- orthorhombic YCo2SnC (space group No. 63): r2SCAN DOS at the Fermi level (SOC included) 0.45 per eV per atom
- monoclinic C9H16N2O7S (space group No. 4): r2SCAN+rVV10 energy above hull (E_hull) 209 meV/atom, cohesive energy (E_coh) 4.46 eV per atom, crystallographic density Dx 1.49 g/cm3
- trigonal Cs3Rb2KAs2 (space group No. 156): r2SCAN+rVV10 basal-plane hole effective mass 2.3 m_0, hole effective mass along [001] 2.8 m_0
- hexagonal Mg3Ni2PtIn3 (space group No. 189): r2SCAN DOS at the Fermi level (SOC included) 0.36 per eV per atom
- trigonal Ti4Sn2CP (space group No. 164): r2SCAN shear modulus of elasticity 73.5 GPa, Young's modulus 185 GPa, Poisson's coefficient ν 0.26, crystallographic density Dx 5.99 g/cm3, bulk modulus −V(∂P/∂V) 127 GPa, A^U 0.30
- monoclinic Cu2GaSeS2 (space group No. 9): r2SCAN (remark: metallic, and in good metals electrons carry most of the heat) ratio of bulk modulus to shear modulus 2.81, longitudinal speed of sound 4.93 km/s, transverse elastic wave velocity vt 2.42 km/s, Debye-averaged speed of sound 2.72 km/s, TD 303 K, κph,min 0.76 W m-1 K-1
- K3AgPb2O6 (space group C2/m): r2SCAN energy above hull (E_hull) 5 meV/atom, cohesive energy (E_coh) 3.54 eV per atom, crystallographic density Dx 6.52 g/cm3, formation energy with SOC -1.160 eV per atom
- SrCaMnO4 (space group I4mm): r2SCAN+U conduction-band effective mass 0.43 m_0
- tetragonal TiMn2C (space group No. 129): r2SCAN ħω_p (intraband, unscreened) 3.99 eV, smallest principal value of unscreened ħω_p 0.93 eV, lowest plasmon energy 12.54 eV, fraction of incident sunlight absorbed by an opaque specimen 48 %, fraction of daylight transmitted by a 10-nm-thick film 24 %, hyperbolic window width 0.37 eV
- monoclinic ordered Hf0.5Zr0.5Se3 (space group No. 6): r2SCAN+rVV10 mean Bader atomic volume of hafnium 12.9 Å^3, mean Bader atomic volume of zirconium 13.1 Å^3, mean Bader atomic volume of selenium 27.4 Å^3
- monoclinic TlBi2PuO8 (space group No. 12): r2SCAN energy above hull (E_hull) 79 meV/atom, cohesive energy (E_coh) 4.26 eV per atom, crystallographic density Dx 8.64 g/cm3, formation energy with SOC -1.496 eV per atom
- tetragonal La2Au3Zn4Sn (space group No. 115): r2SCAN B0 90 GPa
- tetragonal Mn2ZrSe4 (space group No. 91): r2SCAN shifted to the HSE06 gap calculated E_onset − Eg 0.73 eV, direct absorption onset at α = 10 μm⁻¹ 2.04 eV, α_direct at λ = 589 nm 9.9 per μm, ideal PCE at 0.5 μm absorber thickness (direct transitions only) 18.6 %
- CaHI2 (space group C2/m): r2SCAN+rVV10 formation energy -1.37 eV per atom
- Ag3Mg2RuO6 (space group C2/m): r2SCAN minimum ruthenium–oxygen bond distance d_min 1.97 Å, minimum magnesium–oxygen bond distance d_min 2.08 Å, minimum silver–oxygen bond distance d_min 2.41 Å
- CsCu2CoBr8 (space group P-1): r2SCAN+U+rVV10 minimum copper–bromine bond distance d_min 2.30 Å, minimum cobalt–bromine bond distance d_min 2.54 Å, minimum cesium–bromine bond distance d_min 3.60 Å
- rhombohedral Bi2Cu4S5 (space group No. 166): r2SCAN DOS-weighted average of E − EF over occupied S 3p states -4.03 eV
- rhombohedral Y6SeO12 (space group No. 148): r2SCAN shifted to the HSE06 gap direct absorption onset at α = 1 μm⁻¹ 4.09 eV, calculated E_onset − Eg 0.17 eV, direct absorption onset at α = 10 μm⁻¹ 5.56 eV, α_direct at λ = 589 nm 0.00 per μm, ideal PCE at 0.5 μm absorber thickness (direct transitions only) 0.0 %
- tetragonal CrFe2Rh (space group No. 119): r2SCAN formation energy -0.04 eV per atom
- orthorhombic Mg5In6Ga (space group No. 71): r2SCAN ε″ (interband, 3 eV) 6.1, ε″ (interband, 5 eV) 1.2
- orthorhombic Ta2Nb3B6 (space group No. 65): r2SCAN resistivity × MFP, worst axis 14.7 ×10⁻¹⁶ Ω m²
- LaAgSi (space group Immm): r2SCAN formation energy -0.60 eV per atom
- tetragonal Ti4Co5Cu (space group No. 123): r2SCAN shear modulus of elasticity 96.0 GPa, Young's modulus 241 GPa, Poisson's coefficient ν 0.26, crystallographic density Dx 7.10 g/cm3, bulk modulus −V(∂P/∂V) 164 GPa, A^U 0.06
- tetragonal ordered BeSe0.5S0.5 (space group No. 122): r2SCAN energy separation ΔE to the next valence band 0.00 eV